{"compound": "tantalum(III) nitride", "space_group": "No. 187", "system": "WC-type structure, in uniaxial strain normal to (0001), lateral lattice held", "method": "RPBE", "remark": "past the first instability in r2SCAN", "true tensile stress (at 15% tensile strain) [GPa]": 75.9, "true tensile stress (at 18% tensile strain) [GPa]": 84.0, "true tensile stress (at 21% tensile strain) [GPa]": 90.4, "true tensile stress (at 24% tensile strain) [GPa]": 95.4, "true tensile stress (at 27% tensile strain) [GPa]": 98.9, "true tensile stress (at 30% tensile strain) [GPa]": 101.2}
{"compound": "germanium", "space_group": "No. 227", "system": "ordered substitutional alloy with Ti occupying 1/16 of the Ge sites, neutral Ge15Ti cell of symmetry F-43m, in tension along [111], other stresses relaxed", "method": "RPBE", "true tensile stress (at 15% tensile strain) [GPa]": 9.55, "true tensile stress (at 17.5% tensile strain) [GPa]": 9.88, "true tensile stress (at 19.1% tensile strain) [GPa]": 9.94, "true tensile stress (at 20% tensile strain) [GPa]": 9.90, "true tensile stress (at 21.2% tensile strain) [GPa]": 9.70, "true tensile stress (at 22.5% tensile strain) [GPa]": 8.40}
{"compound": "elemental tantalum", "space_group": "No. 229", "system": "in tension along [110], other stresses relaxed", "method": "r2SCAN", "true tensile stress (at 1% tensile strain) [GPa]": 1.82, "true tensile stress (at 2.5% tensile strain) [GPa]": 4.64, "true tensile stress (at 5% tensile strain) [GPa]": 8.64, "true tensile stress (at 7.5% tensile strain) [GPa]": 11.4}
{"compound": "carbon", "space_group": "No. 227", "system": "in tension along [211], other stresses relaxed", "method": "PBEsol", "true tensile stress (at 1% tensile strain) [GPa]": 11.3, "true tensile stress (at 2.5% tensile strain) [GPa]": 27.2, "true tensile stress (at 5% tensile strain) [GPa]": 50.5, "true tensile stress (at 7.5% tensile strain) [GPa]": 69.7, "true tensile stress (at 10% tensile strain) [GPa]": 84.5, "true tensile stress (at 12.5% tensile strain) [GPa]": 94.2}
{"compound": "cobalt disilicide", "space_group": "No. 225", "system": "fluorite-type structure, in tension along [221], other stresses relaxed", "method": "r2SCAN", "true tensile stress (at 12.5% tensile strain) [GPa]": 18.6}
{"compound": "aluminium nitride", "space_group": "No. 186", "system": "ordered substitutional alloy with Mn occupying 1/8 of the Al sites, wurtzite structure, neutral Al7MnN8 cell of symmetry P3m1, in tension along [0001], other stresses relaxed", "method": "PBEsol", "true tensile stress (at 1% tensile strain) [GPa]": 2.46, "true tensile stress (at 2.5% tensile strain) [GPa]": 6.41, "true tensile stress (at 5% tensile strain) [GPa]": 12.7, "true tensile stress (at 7.5% tensile strain) [GPa]": 19.0, "true tensile stress (at 10% tensile strain) [GPa]": 26.1, "true tensile stress (at 12.5% tensile strain) [GPa]": 32.3}
{"compound": "ruthenium monoaluminide", "space_group": "No. 221", "system": "in tension along [111], other stresses relaxed", "method": "r2SCAN", "remark": "run without spin, though a magnetic state lies lower at the highest stress; past the first instability in r2SCAN", "true tensile stress (at 15% tensile strain) [GPa]": 24.3, "true tensile stress (at 17.5% tensile strain) [GPa]": 24.7, "true tensile stress (at 20% tensile strain) [GPa]": 24.5, "true tensile stress (at 22.5% tensile strain) [GPa]": 24.3, "true tensile stress (at 25% tensile strain) [GPa]": 24.4, "true tensile stress (at 27.5% tensile strain) [GPa]": 24.3}
{"compound": "gallium monoarsenide", "space_group": "No. 216", "system": "ordered substitutional alloy with Zn occupying 1/8 of the Ga sites, neutral Ga7ZnAs8 cell of symmetry F-43m, in tension along [111], other stresses relaxed", "method": "RPBE", "true tensile stress (at 1% tensile strain) [GPa]": 0.93, "true tensile stress (at 2.5% tensile strain) [GPa]": 2.29, "true tensile stress (at 5% tensile strain) [GPa]": 4.45, "true tensile stress (at 7.5% tensile strain) [GPa]": 6.40, "true tensile stress (at 10% tensile strain) [GPa]": 8.06, "true tensile stress (at 12.5% tensile strain) [GPa]": 9.25}
{"compound": "gallium mononitride", "space_group": "No. 186", "system": "wurtzite structure, in tension along [2-1-10], other stresses relaxed", "method": "PBEsol", "true tensile stress (at 1% tensile strain) [GPa]": 2.82, "true tensile stress (at 2.5% tensile strain) [GPa]": 6.85, "true tensile stress (at 5% tensile strain) [GPa]": 13.0, "true tensile stress (at 7.5% tensile strain) [GPa]": 18.5, "true tensile stress (at 10% tensile strain) [GPa]": 23.2, "true tensile stress (at 12.5% tensile strain) [GPa]": 27.3}
{"compound": "silicon(IV) oxide", "space_group": "No. 152", "system": "α-quartz structure, in uniaxial strain normal to (10-10), lateral lattice held", "method": "RPBE", "true tensile stress (at 4.5% tensile strain) [GPa]": 6.42, "true tensile stress (at 6% tensile strain) [GPa]": 9.41, "true tensile stress (at 9% tensile strain) [GPa]": 15.1, "true tensile stress (at 12% tensile strain) [GPa]": 20.6, "true tensile stress (at 15% tensile strain) [GPa]": 25.7, "true tensile stress (at 18% tensile strain) [GPa]": 30.4}
{"compound": "trisilicon tetranitride", "space_group": "No. 176", "system": "β-Si3N4-type structure, in tension along [0001], other stresses relaxed", "method": "RPBE", "true tensile stress (at 15% tensile strain) [GPa]": 45.1, "true tensile stress (at 17.5% tensile strain) [GPa]": 48.1, "true tensile stress (at 20% tensile strain) [GPa]": 50.0, "true tensile stress (at 22.5% tensile strain) [GPa]": 50.7, "true tensile stress (at 25% tensile strain) [GPa]": 50.4}
{"compound": "carborundum", "space_group": "No. 186", "system": "4H polytype, in tension along [2-1-13], other stresses relaxed", "method": "r2SCAN", "true tensile stress (at 1% tensile strain) [GPa]": 5.13, "true tensile stress (at 2.5% tensile strain) [GPa]": 12.4, "true tensile stress (at 5% tensile strain) [GPa]": 23.4, "true tensile stress (at 7.5% tensile strain) [GPa]": 32.8, "true tensile stress (at 10% tensile strain) [GPa]": 40.4, "true tensile stress (at 12.5% tensile strain) [GPa]": 46.2}
{"compound": "WSi2", "space_group": "I4/mmm", "system": "C11b structure, under a constant hydrostatic pressure of 4 GPa, in tension along [100], other stresses relaxed, stress and strain counted from the hydrostatic state", "method": "PBEsol", "true tensile stress (at 1% tensile strain) [GPa]": 4.10, "true tensile stress (at 2.5% tensile strain) [GPa]": 9.77, "true tensile stress (at 5% tensile strain) [GPa]": 18.2, "true tensile stress (at 7.5% tensile strain) [GPa]": 25.5, "true tensile stress (at 10% tensile strain) [GPa]": 31.6, "true tensile stress (at 12.5% tensile strain) [GPa]": 36.5}
{"compound": "iridium", "space_group": "No. 225", "system": "under a constant hydrostatic tension of 2 GPa, in tension along [111], other stresses relaxed, stress and strain counted from the hydrostatic state", "method": "RPBE", "remark": "past the first instability in r2SCAN", "true tensile stress (at 7.5% tensile strain) [GPa]": 31.9, "true tensile stress (at 10% tensile strain) [GPa]": 37.7, "true tensile stress (at 12.5% tensile strain) [GPa]": 40.9, "true tensile stress (at 15% tensile strain) [GPa]": 42.1, "true tensile stress (at 17.5% tensile strain) [GPa]": 42.3, "true tensile stress (at 20% tensile strain) [GPa]": 41.6}
{"compound": "titanium(III) nitride", "space_group": "No. 225", "system": "in uniaxial strain normal to (111), lateral lattice held", "method": "RPBE", "remark": "past the first instability in r2SCAN", "true tensile stress (at 33% tensile strain) [GPa]": 84.2, "true tensile stress (at 36% tensile strain) [GPa]": 86.7, "true tensile stress (at 39% tensile strain) [GPa]": 88.5, "true tensile stress (at 42% tensile strain) [GPa]": 89.5, "true tensile stress (at 45% tensile strain) [GPa]": 89.8, "true tensile stress (at 48% tensile strain) [GPa]": 89.0}
{"compound": "nickel monoaluminide", "space_group": "No. 221", "system": "under a constant hydrostatic tension of 2 GPa, in tension along [111], other stresses relaxed, stress and strain counted from the hydrostatic state", "method": "r2SCAN", "remark": "past the first instability in r2SCAN", "true tensile stress (at 12.5% tensile strain) [GPa]": 21.8, "true tensile stress (at 15% tensile strain) [GPa]": 23.0, "true tensile stress (at 17.5% tensile strain) [GPa]": 23.7, "true tensile stress (at 20% tensile strain) [GPa]": 24.2, "true tensile stress (at 22.5% tensile strain) [GPa]": 24.5, "true tensile stress (at 25% tensile strain) [GPa]": 24.5}
{"compound": "platinum dialuminide", "space_group": "No. 225", "system": "fluorite-type structure, in tension along [100], other stresses relaxed", "method": "r2SCAN", "remark": "past the first instability in r2SCAN", "true tensile stress (at 40% tensile strain) [GPa]": 34.6, "true tensile stress (at 42.5% tensile strain) [GPa]": 36.0, "true tensile stress (at 45% tensile strain) [GPa]": 37.1, "true tensile stress (at 47.5% tensile strain) [GPa]": 38.0, "true tensile stress (at 50% tensile strain) [GPa]": 38.5, "true tensile stress (at 52.5% tensile strain) [GPa]": 38.9}
{"compound": "GeTe", "space_group": "R3m", "system": "polar rhombohedral structure, in tension along [10-10], other stresses relaxed", "method": "RPBE", "true tensile stress (at 1% tensile strain) [GPa]": 0.54, "true tensile stress (at 1.75% tensile strain) [GPa]": 0.85, "true tensile stress (at 2.1% tensile strain) [GPa]": 0.96, "true tensile stress (at 2.5% tensile strain) [GPa]": 1.00}
{"compound": "elemental silicon", "space_group": "No. 227", "system": "in tension along [100], other stresses relaxed", "method": "r2SCAN", "true tensile stress (at 1% tensile strain) [GPa]": 1.37, "true tensile stress (at 2.5% tensile strain) [GPa]": 3.48, "true tensile stress (at 5% tensile strain) [GPa]": 7.09, "true tensile stress (at 7.5% tensile strain) [GPa]": 10.7, "true tensile stress (at 10% tensile strain) [GPa]": 14.4, "true tensile stress (at 12.5% tensile strain) [GPa]": 17.9}
{"compound": "molybdenum", "space_group": "No. 229", "system": "under a constant hydrostatic tension of 2 GPa, in tension along [100], other stresses relaxed, stress and strain counted from the hydrostatic state", "method": "RPBE", "true tensile stress (at 12.5% tensile strain) [GPa]": 26.8, "true tensile stress (at 13.8% tensile strain) [GPa]": 26.4, "true tensile stress (at 15% tensile strain) [GPa]": 25.4}
{"compound": "ruthenium monosilicide", "space_group": "No. 221", "system": "in tension along [100], other stresses relaxed", "method": "r2SCAN", "true tensile stress (at 1% tensile strain) [GPa]": 4.64, "true tensile stress (at 2.5% tensile strain) [GPa]": 11.0, "true tensile stress (at 5% tensile strain) [GPa]": 20.5, "true tensile stress (at 7.5% tensile strain) [GPa]": 26.7}
{"compound": "aluminum(III) oxide", "space_group": "No. 167", "system": "corundum-type structure, in uniaxial strain normal to (11-20), lateral lattice held", "method": "r2SCAN", "remark": "past the first instability in r2SCAN", "true tensile stress (at 15% tensile strain) [GPa]": 42.7, "true tensile stress (at 16.5% tensile strain) [GPa]": 42.7, "true tensile stress (at 18% tensile strain) [GPa]": 36.7}
{"compound": "strontium titanium trioxide", "space_group": "No. 221", "system": "cubic perovskite structure, in tension along [110], other stresses relaxed", "method": "PBEsol", "remark": "in r2SCAN the structure is unstable, or nearly so, even before it's strained", "true tensile stress (at 30% tensile strain) [GPa]": 50.9, "true tensile stress (at 32.5% tensile strain) [GPa]": 52.6, "true tensile stress (at 35% tensile strain) [GPa]": 53.4, "true tensile stress (at 37.5% tensile strain) [GPa]": 53.8, "true tensile stress (at 40% tensile strain) [GPa]": 54.0, "true tensile stress (at 42.5% tensile strain) [GPa]": 54.2}
{"compound": "copper", "space_group": "No. 225", "system": "under a constant hydrostatic pressure of 8 GPa, in tension along [111], other stresses relaxed, stress and strain counted from the hydrostatic state", "method": "PBEsol", "remark": "past the first instability in r2SCAN", "true tensile stress (at 27.5% tensile strain) [GPa]": 33.1, "true tensile stress (at 30% tensile strain) [GPa]": 32.6, "true tensile stress (at 32.5% tensile strain) [GPa]": 31.4}